DFT results

formula  system  method  frequency of the lowest Γ-point optical mode (negative values denote imaginary frequencies) [cm⁻¹]
fluorite-type cobalt disilicide  uniaxial strain ε = +0.5% along [111]  LDA  347.0